DFT results

intermetallic IrPt<sub>3</sub>Rh<sub>4</sub> (space group R-3m)
functional: HSE06
lowest zone-centre optic mode frequency (negative when imaginary): 108.2 1/cm

SnCs<sub>2</sub>Cl<sub>2</sub>I<sub>2</sub> (space group I4/mmm)
functional: PBEsol
lowest zone-centre optic mode frequency (negative when imaginary): 24.43 1/cm

Na<sub>2</sub>LiGaI<sub>4</sub> (sodium lithium gallium iodide) (space group I4/mmm)
functional: r²SCAN
lowest zone-centre optic mode frequency (negative when imaginary): -76.38 1/cm

HfIrPtAu (space group Pmmm)
functional: HSE06
lowest zone-centre optic mode frequency (negative when imaginary): 103.4 1/cm

Ba<sub>2</sub>PdPtGe<sub>6</sub> (barium palladium platinum germanide) (space group Amm2)
functional: MACE-MPA-0 (machine-learned potential)
lowest zone-centre optic mode frequency (negative when imaginary): 69.44 1/cm

HfTaNbC<sub>2</sub> (hafnium tantalum niobium carbide) (space group Imm2), (001) biaxial strain, ε<sub>∥</sub> = +2%, ε<sub>⊥</sub> = 0
functional: r²SCAN
lowest zone-centre optic mode frequency (negative when imaginary): 114.4 1/cm

γ′-Ni3Al (space group Pm-3m), +2.4% biaxial strain in the (110) plane
functional: SevenNet-l3i5 (machine-learned potential)
lowest zone-centre optic mode frequency (negative when imaginary): 173.4 1/cm

AgCuIn<sub>2</sub>Te<sub>4</sub> (silver copper indium telluride) (space group I-42m), (001) biaxial strain, ε<sub>∥</sub> = +2%, ε<sub>⊥</sub> = 0
functional: N12
lowest zone-centre optic mode frequency (negative when imaginary): 42.30 1/cm

PbHfO3 (space group P21/m)
functional: r²SCAN
lowest zone-centre optic mode frequency (negative when imaginary): 57.99 1/cm
κ<sub>l</sub>,avg (300 K): 5.826 W/(m·K)
isotopically pure lattice thermal conductivity κ<sub>pure</sub> at 300 K, averaged over x, y and z: 5.836 W/(m·K)

Cu3Au-type CdPt<sub>3</sub>, (001)-plane biaxial strain: +1.6%
functional: GAM
lowest zone-centre optic mode frequency (negative when imaginary): 112.2 1/cm

CF5NS2 (space group P-1), at 2 GPa
functional: r2SCAN+D3(BJ)
lowest zone-centre optic mode frequency (negative when imaginary): 50.71 1/cm

BaO3 (space group Aea2), at 5 GPa
functional: r2SCAN+D3(BJ)
lowest zone-centre optic mode frequency (negative when imaginary): -45.66 1/cm
average electronic part of the relative permittivity: 3.132
directionally averaged long-wavelength refractive index: 1.770

CuAlSnS<sub>4</sub> (copper aluminum tin sulfide) (space group I-4), cell parameters taken from CuAlSnSe<sub>4</sub>
functional: PBEsol
lowest zone-centre optic mode frequency (negative when imaginary): 80.00 1/cm

MoCs<sub>2</sub>O<sub>2</sub>S<sub>2</sub> (space group C2/c), (001)-plane biaxial strain: -2.4%
functional: PBEsol
lowest zone-centre optic mode frequency (negative when imaginary): 25.63 1/cm
average electronic part of the relative permittivity: 3.556
directionally averaged long-wavelength refractive index: 1.886

AlGa<sub>2</sub>InSb<sub>2</sub>As<sub>2</sub> (space group Cm)
functional: PBEsol
lowest zone-centre optic mode frequency (negative when imaginary): 43.28 1/cm

Mg<sub>4</sub>Cl<sub>3</sub>FAt<sub>4</sub> (space group I-42m)
functional: PET-MAD-S 1.6+D3(BJ) (machine-learned potential)
lowest zone-centre optic mode frequency (negative when imaginary): -103.0 1/cm